Simulation summary

## clean Cu(111), reaction C3H7O* → C3H7* + O* at a full inhibitor layer of isopropanol (bound by iPrOH → C3H7O* + ½ H2; 3.4 per nm²), 1.48 nm² periodic slab model
RPBE//r2SCAN+rVV10 results
remark: r2SCAN+rVV10 missed its lab check on layers' densities and losses
barrier height: 1.84 eV

## methylated amorphous SiO2 as a model for SiOCH, with 2.8 Si–CH3 nm⁻² and 1.4 OH nm⁻², reaction Si(NCO)4 → SiC4N4O4(CH3)* (in which the surface's Si-C bond parts, with what it took from the surface in brackets), 1.45 nm² periodic slab model
ωB97M-V//r2SCAN+rVV10 results
remark: r2SCAN+rVV10 missed its lab check on barriers; one patch of a glass that a learned potential made; the slab may have a lower form
E_a from the adsorbed state: 2.97 eV
E_TS relative to the separated reactants: 1.99 eV

## amorphous HfO2 substrate (OH coverage 6.7 nm⁻²) on which Mo(CO)6 has reacted to give surface-bound Mo(CO)5 and free CO, reaction Mo(CO)5* + H2 → Mo(CO)4(H2)* + CO, 1.19 nm² periodic slab model
HSE06-D3(BJ)//r2SCAN+rVV10 results
remark: not checked against measurements; one patch of a glass that a learned potential made; the ligand could probably leave far faster unaided
E_a from the adsorbed state: 1.17 eV
E_TS relative to the separated reactants: 1.04 eV

## bare TiN(100), reaction Ru(EtCp)(NC4H4) → C11H12NRu* + H* (by C-H scission, on the surface's metal atoms; Ru(EtCp)(NC4H4) = (ethylcyclopentadienyl)(pyrrolyl)ruthenium) at a full inhibitor layer of aniline (bound by aniline → C6H6N* + ½ H2; 4.5 per nm²), 1.78 nm² cell
optB88-vdW//r2SCAN+rVV10 results
remark: not checked against measurements; from a constrained structure, not a true saddle; its electronic state is in doubt; the inhibitors move aside, over an unknown barrier
E_a from the adsorbed state: 4.81 eV

## bare Mo(110), reaction C2H5O* → C2H5* + O* at a full inhibitor layer of ethanol (bound by EtOH → C2H5O* + ½ H2; 5.9 per nm²), 1.54 nm² cell
rev-vdW-DF2//r2SCAN+rVV10 results
remark: r2SCAN+rVV10 missed its lab check on layers' densities and losses; the reference surface relaxed to a lower form; the top and products are at different molecules of the layer
barrier height: 0.82 eV

## uncovered cubic TaN(100) in a distorted form, reaction Ru(EtCp)2 → C14H17Ru* + H* (by C-H scission, with the H going to the surface's N; Ru(EtCp)2 = bis(ethylcyclopentadienyl)ruthenium), 1.54 nm² periodic slab model
optB88-vdW//r2SCAN+rVV10 results
remark: r2SCAN+rVV10 missed its lab check on barriers; a structure isn't fully relaxed; its electronic state is in doubt; the ideal slab's distortion is peculiar to this cell
E_a from the adsorbed state: 1.39 eV
E_TS relative to the separated reactants: 0.30 eV

## clean Rh(111), reaction RuO4 → RuO3* + O*, 0.99 nm² periodic slab model
rev-vdW-DF2//r2SCAN+rVV10 results
remark: r2SCAN+rVV10 missed its lab check on barriers; a bond of the adsorbed molecule is much longer than in the gas; a higher saddle may lie on the way; a lower path may exist; its electronic state is in doubt; r2SCAN+rVV10's magnetism here may be an artefact
E_a from the adsorbed state: 0.03 eV

## bare W(110), reaction C3H7O* → C3H6O + H* at a full inhibitor layer of isopropanol (bound by iPrOH → C3H7O* + ½ H2; 4.0 per nm²), 1.48 nm² cell
RPBE//r2SCAN+rVV10 results
remark: r2SCAN+rVV10 missed its lab check on layers' densities and losses
barrier height: 1.15 eV
E_rxn, adsorbed final state: 0.54 eV
reaction energy after desorption of the gaseous product: 0.00 eV
E_des of the gaseous product: -0.54 eV

## a-Si3N4 with an areal density of 4.3 per nm² for NH2 and 4.3 per nm² for NH, reaction N-H* + HfCp(NMe2)3 → N-Hf(NMe2)3* + CpH (HfCp(NMe2)3 = (cyclopentadienyl)tris(dimethylamido)hafnium), 1.16 nm² periodic slab model
optB88-vdW//r2SCAN+rVV10 results
remark: r2SCAN+rVV10 missed its lab check on barriers; a lower, reacted state exists; crowded by its periodic images; its edge-sharing tetrahedra may be unusually reactive; one patch of a glass that a learned potential made; the slab has a lower form
E_a from the adsorbed state: 1.25 eV

## Si(100)-2×1 fully covered by H–Si–Si–OH dimers with the same orientation along the row, reaction O-H* + Hf(MeCp)2Me(OMe) → O-Hf(MeCp)2(OMe)* + CH4 (Hf(MeCp)2Me(OMe) = methoxo(methyl)bis(methylcyclopentadienyl)hafnium), 1.18 nm² periodic slab model
optB88-vdW//r2SCAN+rVV10 results
remark: r2SCAN+rVV10 missed its lab check on barriers
E_a from the adsorbed state: 0.65 eV
E_TS relative to the separated reactants: -0.58 eV

## Ru(0001) at full monolayer H* coverage on fcc sites, reaction Ru(tmm)(CO)3 → Ru(tmm)(CO)2* + CO* (Ru(tmm)(CO)3 = tricarbonyl(trimethylenemethane)ruthenium), 1.01 nm² periodic slab model
optB88-vdW//r2SCAN+rVV10 results
remark: r2SCAN+rVV10 missed its lab check on barriers
E_a from the adsorbed state: 1.35 eV
E_TS relative to the separated reactants: 0.78 eV

## clean Co(0001), reaction C6H17N2Si* → CH2* + C5H15N2Si* at a full inhibitor layer of bis(dimethylamino)dimethylsilane (bound by SiMe2(NMe2)2 → SiC6H17N2* + ½ H2; 0.7 per nm²), 1.47 nm² periodic slab model
optB88-vdW//r2SCAN+rVV10 results
remark: r2SCAN+rVV10 missed its lab check on layers' densities and losses
barrier height: 0.23 eV